Calculated properties

[SevenNet-l3i5 (machine-learned potential)] TiNbW2Ru4Co8 [I4mm]: GH = 55.45 GPa, Young's modulus E in the Hill approximation = 154.1 GPa, C11 = 303.2 GPa, C12 = 151.2 GPa, C13 = 237.3 GPa, C33 = 285.7 GPa
[MACE-MPA-0+D3(BJ) (machine-learned potential)] In2AgCuS3Te [Cm]: GH = 14.27 GPa, Young's modulus E in the Hill approximation = 39.46 GPa, Poisson's ratio from the Hill-averaged bulk and shear moduli = 0.382, longitudinal sound speed in the polycrystalline material = 3.770 km/s, aggregate shear-wave velocity VS = 1.645 km/s, θD^el = 190.2 K
[r2SCAN] NiRbO6I [P312], in the KNiO6I lattice: GH = 38.83 GPa, Young's modulus E in the Hill approximation = 101.0 GPa, C11 = 198.6 GPa, C12 = 84.66 GPa, C13 = 45.85 GPa
[PET-MAD-S 1.6 (machine-learned potential)] Hf2RhHg3 [P4mm]: GH = 28.67 GPa, Young's modulus E in the Hill approximation = 78.73 GPa, C11 = 139.6 GPa, C12 = 81.21 GPa, C13 = 96.20 GPa, C33 = 109.5 GPa
[MEAM (force field)] Fe3Cr [P-6m2]: GH = 41.92 GPa, Young's modulus E in the Hill approximation = 116.8 GPa, ΔE (vs. R-3m phase) = 4.16 meV atom⁻¹, Poisson's ratio from the Hill-averaged bulk and shear moduli = 0.393, longitudinal sound speed in the polycrystalline material = 5.556 km/s, aggregate shear-wave velocity VS = 2.331 km/s
[SevenNet-0 (machine-learned potential)] Ac2SeH4 [R-3m], in the Ac2SH4 lattice: GH = 17.70 GPa, Young's modulus E in the Hill approximation = 49.33 GPa, C11 = 124.2 GPa, C12 = 62.44 GPa, C13 = 48.25 GPa, C33 = 129.1 GPa
[MACE-MPA-0 (machine-learned potential)] Ru2PtNiAl4 [P4mm], on the lattice of Ru2CoNiAl4: GH = 108.5 GPa, Young's modulus E in the Hill approximation = 285.3 GPa, C11 = 366.3 GPa, C12 = 197.9 GPa, C13 = 199.5 GPa, C33 = 382.3 GPa
[CHGNet 0.3.0 (machine-learned potential)] BiNiO3 [R3m]: GH = 41.41 GPa, Young's modulus E in the Hill approximation = 106.0 GPa, C11 = 148.3 GPa, C12 = 62.17 GPa, C13 = 45.66 GPa, C33 = 125.4 GPa
[r2SCAN] LiNaBi2Se4 [P2/m]: GH = 24.17 GPa, Young's modulus E in the Hill approximation = 60.26 GPa, Poisson's ratio from the Hill-averaged bulk and shear moduli = 0.246, longitudinal sound speed in the polycrystalline material = 3.412 km/s, aggregate shear-wave velocity VS = 1.979 km/s
[MACE-MPA-0 (machine-learned potential)] HfAl2MgO6 [R3]: GH = 93.03 GPa, Young's modulus E in the Hill approximation = 235.6 GPa, C11 = 337.1 GPa, C12 = 139.7 GPa, C13 = 82.04 GPa, C33 = 259.0 GPa
[PET-OMAD-S (machine-learned potential)] Cu2Ge3 [P63/mmc], in the Au2Ge3 lattice: GH = 12.18 GPa, Young's modulus E in the Hill approximation = 32.39 GPa, C11 = 55.37 GPa, C12 = 20.44 GPa, C13 = 14.32 GPa, C33 = 77.57 GPa
[PBEsol] BaSbAsO6 [P312]: GH = 46.85 GPa, Young's modulus E in the Hill approximation = 122.2 GPa, C11 = 224.3 GPa, C12 = 102.2 GPa, C13 = 54.10 GPa
[r2SCAN] MgAl2P2 [P63/mmc]: GH = 50.02 GPa, Young's modulus E in the Hill approximation = 123.7 GPa, C11 = 159.7 GPa, C12 = 42.94 GPa, C13 = 35.58 GPa, C33 = 157.0 GPa
[rev-vdW-DF2] ZrTeS4 [P2/m]: GH = 22.91 GPa, Young's modulus E in the Hill approximation = 56.25 GPa, Poisson's ratio from the Hill-averaged bulk and shear moduli = 0.227
[PET-OMat-S (machine-learned potential)] FePtCo14 [Amm2]: GH = 91.20 GPa, Young's modulus E in the Hill approximation = 225.5 GPa, Poisson's ratio from the Hill-averaged bulk and shear moduli = 0.236, longitudinal sound speed in the polycrystalline material = 5.163 km/s, aggregate shear-wave velocity VS = 3.035 km/s, θD^el = 446.6 K
[PET-OMat-S (machine-learned potential)] SnZnV4C2 [P-6m2]: GH = 91.11 GPa, Young's modulus E in the Hill approximation = 225.7 GPa, C11 = 274.0 GPa, C12 = 85.80 GPa, C13 = 83.17 GPa, C33 = 246.1 GPa